Simulation summary

| Crystal | Space group | System | Method | Remark | Result |
|---|---|---|---|---|---|
| Nb₂MoRu₄Rh | #123 | - | DFT (PBEsol) | - | minimum optical phonon frequency ω_min at the Γ point (imaginary modes negative) 109.8 1/cm; phonon contribution to the basal-plane electrical resistivity at 300 K 24.06 μΩ cm; 300 K lattice-scattering resistivity along c 29.89 μΩ cm; total EPC strength λ 0.979; electron mean free path (EMFP) at 300 K 3.026 nm |
| TaV₂SiC₄ | #156 | -1% biaxial strain in the (10-10) plane | DFT (r2SCAN) | - | minimum optical phonon frequency ω_min at the Γ point (imaginary modes negative) 78.76 1/cm |
| NbCrCo | #74 | at 3 GPa | PET-OMat-S (machine-learned potential) | - | minimum optical phonon frequency ω_min at the Γ point (imaginary modes negative) 121.9 1/cm |
| LiBeSb | #186 | - | DFT (PBEsol) | - | minimum optical phonon frequency ω_min at the Γ point (imaginary modes negative) 93.49 1/cm; Tr(κL)/3 at 300 K 11.99 W/(m K); lattice thermal conductivity κ⊥ (normal to c) at 300 K 10.57 W/(m K); κl,avg (300 K, no isotope scattering) 12.34 W/(m K) |
| LiRh2Mg | Fm-3m | - | DFT (PBEsol) | - | minimum optical phonon frequency ω_min at the Γ point (imaginary modes negative) 116.9 1/cm |
| Sc₃Pb | #194 | - | HISS | - | minimum optical phonon frequency ω_min at the Γ point (imaginary modes negative) 80.86 1/cm |
| Ag2Au | I4/mmm | on the lattice of Pd2Au | DFT (r2SCAN) | - | minimum optical phonon frequency ω_min at the Γ point (imaginary modes negative) 99.23 1/cm |
| La₂SSe₂ | #71 | - | DFT (PBEsol) | - | minimum optical phonon frequency ω_min at the Γ point (imaginary modes negative) 76.54 1/cm; average high-frequency dielectric constant 6.388; Tr(κL)/3 at 300 K 4.638 W/(m K); κl,avg (300 K, no isotope scattering) 4.680 W/(m K); n_avg (long-wavelength limit, mean over directions) 2.527 |
| Sc2AuIn | P4/mmm | - | SG4 | - | minimum optical phonon frequency ω_min at the Γ point (imaginary modes negative) 76.62 1/cm |
| NiIn₂ | #225 | on the lattice of PdIn2 | DFT (PBEsol) | - | minimum optical phonon frequency ω_min at the Γ point (imaginary modes negative) 113.7 1/cm |
| V₄Mo | #166 | at 16 GPa | DFT (PBEsol) | - | minimum optical phonon frequency ω_min at the Γ point (imaginary modes negative) 227.0 1/cm |
| ScWN3 | R3c | - | DFT (r2SCAN) | - | minimum optical phonon frequency ω_min at the Γ point (imaginary modes negative) 161.6 1/cm; average high-frequency dielectric constant 11.29; n_avg (long-wavelength limit, mean over directions) 3.360 |
| NbTe2 | P63/mmc | - | optB88-vdW | doubtful: the pseudopotential, basis or grid may have caused an error | minimum optical phonon frequency ω_min at the Γ point (imaginary modes negative) -25.69 1/cm |
| TlCu₂InCl₆ | #148 | at 1 GPa | DFT (PBEsol) | - | minimum optical phonon frequency ω_min at the Γ point (imaginary modes negative) 32.79 1/cm |
| Cu₂In | #63 | at 8 GPa | DFT (PBEsol) | - | minimum optical phonon frequency ω_min at the Γ point (imaginary modes negative) 95.75 1/cm |
| Cs₂Li₂SeTe | #99 | - | DFT (PBEsol) | - | minimum optical phonon frequency ω_min at the Γ point (imaginary modes negative) 50.21 1/cm; average high-frequency dielectric constant 4.763; n_avg (long-wavelength limit, mean over directions) 2.182; birefringence (ne − no) -0.092 |
| Rb₂LiBi | #63 | - | PET-OMat-S (machine-learned potential) | - | minimum optical phonon frequency ω_min at the Γ point (imaginary modes negative) 35.17 1/cm |
| TiCuPtAl | F-43m | - | DFT (r2SCAN) | - | minimum optical phonon frequency ω_min at the Γ point (imaginary modes negative) 95.55 1/cm |
| LaSc₃S₄ | #221 | +0.75% biaxial strain in the (001) plane | DFT (PBEsol) | - | minimum optical phonon frequency ω_min at the Γ point (imaginary modes negative) 90.52 1/cm |
| AgCuZnGeTe₄ | #82 | +1.5% biaxial strain in the (001) plane | MACE-MPA-0 (machine-learned potential) | - | minimum optical phonon frequency ω_min at the Γ point (imaginary modes negative) 40.00 1/cm |
| TiSnO | P3m1 | on the lattice of HfSnO | rVV10 | - | minimum optical phonon frequency ω_min at the Γ point (imaginary modes negative) 47.95 1/cm |
| HfTi2In3 | P-3m1 | - | PET-OMat-S (machine-learned potential) | - | minimum optical phonon frequency ω_min at the Γ point (imaginary modes negative) 50.90 1/cm |
| CaGaH5 | F-43m | - | DFT (PBEsol) | - | minimum optical phonon frequency ω_min at the Γ point (imaginary modes negative) -82.42 1/cm; average high-frequency dielectric constant 7.391; n_avg (long-wavelength limit, mean over directions) 2.719; birefringence (ne − no) 0.000 |
| B3N2P | I-4m2 | - | GAM | - | minimum optical phonon frequency ω_min at the Γ point (imaginary modes negative) 366.7 1/cm; average high-frequency dielectric constant 7.518; n_avg (long-wavelength limit, mean over directions) 2.742 |
| VRu2Si | Fm-3m | at 10 GPa | DFT (PBEsol) | not the ground state | minimum optical phonon frequency ω_min at the Γ point (imaginary modes negative) 255.3 1/cm |
| In₃AlS₆ | #146 | - | MACE-MPA-0 (machine-learned potential) | - | minimum optical phonon frequency ω_min at the Γ point (imaginary modes negative) 64.54 1/cm |
| YZrCu₂Al₂ | #187 | on the lattice of YZrCu2Ga2 | PET-MAD-S 1.6 (machine-learned potential) | - | minimum optical phonon frequency ω_min at the Γ point (imaginary modes negative) 119.8 1/cm |
| SrPbCl₂I₂ | #2 | - | r2SCAN+rVV10 | - | minimum optical phonon frequency ω_min at the Γ point (imaginary modes negative) 29.65 1/cm |
| InAl₄SbAs₄ | #160 | - | DFT (r2SCAN) | - | minimum optical phonon frequency ω_min at the Γ point (imaginary modes negative) 39.91 1/cm |
| SnAs₂Se₂Te₂ | #160 | - | rVV10 | - | minimum optical phonon frequency ω_min at the Γ point (imaginary modes negative) -48.63 1/cm |
| ScTaO₄ | #15 | -3.6% biaxial strain in the (001) plane, other dimensions held | DFT (r2SCAN) | - | minimum optical phonon frequency ω_min at the Γ point (imaginary modes negative) 56.03 1/cm |
| KNaRbIrH₆ | #216 | - | hybrid DFT (HSE06) | - | minimum optical phonon frequency ω_min at the Γ point (imaginary modes negative) -293.1 1/cm |